Simulation summary

Calculations on Hf(NEtMe)4 adsorbed on amorphous InGaZnO4 with 6.9 OH per nm² (molecular adsorption, coverage 0.43 nm⁻²) with HSE06-D3//r2SCAN+rVV10 (remark: not checked against measurements; one small patch, and a learned potential made the glass; the surface is metastable, as it has a lower form; at best metastable, as a reacted form is lower in r2SCAN+rVV10) yield an adsorption energy (negative if bound) of -2.51 eV. Calculations on wurtzite AlN alloyed with In at 16.7% of the cation sites ((0001) film, 0% biaxial strain, one Al40In8N48 SQS) with HSE06 on r2SCAN+rVV10 geometries (remark: this method missed its lab check) yield a computed band gap (counting any defect levels) of 4.20 eV.